With transition-state theory on optB88-vdW//r²SCAN+rVV10, we obtain for aniline adsorbed on methylated amorphous SiO<sub>2</sub> with 2.8 Si-CH<sub>3</sub>/nm² and 1.4 OH/nm² (model of SiOCH) (A = 1.45 nm², P = 10 Pa) (remark: not checked against measurements; one patch of a glass that a learned potential made; the slab may have a lower form) a log10 of the equilibrium fractional coverage by the intact molecule, ignoring reactions (250 °C) of -3.4.